Simulation summary

With HSE06, we obtain for ordered Cu2Zn0.5Cd0.5AlTe4 in Amm2 (remark: doubtful: it includes the strain energy of another functional's geometry) an enthalpy of formation of -0.40 eV/atom. Calculations on RhFeTi4 in P4/mmm with r2SCAN yield an enthalpy of formation of -0.38 eV/atom. With PBEsol, we obtain for PtSnSe in Pca21 an enthalpy of formation of -0.61 eV/atom. Calculations on BaPdS2 in Cmcm with PBEsol yield an enthalpy of formation of -1.28 eV/atom. With PBEsol, we obtain for In4GaAs2Sb3 in Imm2 an enthalpy of formation of -0.10 eV/atom. With MACE-MPA-0 (machine-learned potential), we obtain for NiCo3Ir in R3m an enthalpy of formation of 0.08 eV/atom. With HSE06, we obtain for Hg3SnS4 in I-42m (remark: doubtful: it includes the strain energy of another functional's geometry) an enthalpy of formation of -0.20 eV/atom. With r²SCAN+SOC, we obtain for Pd2ZrSr in P4/mmm (remark: doubtful: it includes the strain energy of another functional's geometry) an enthalpy of formation of -0.62 eV/atom. With LDA, we obtain for SnCu5 in R32 an enthalpy of formation of 0.02 eV/atom. Calculations on GaSrP in Pnma with SevenNet-l3i5 (machine-learned potential) yield an enthalpy of formation of -0.82 eV/atom. With PBEsol, we obtain for WNiRu3 in Cm an enthalpy of formation of 0.03 eV/atom. With MACE-MPA-0 (machine-learned potential), we obtain for Mo2Si5C7 in R3m an enthalpy of formation of -0.06 eV/atom.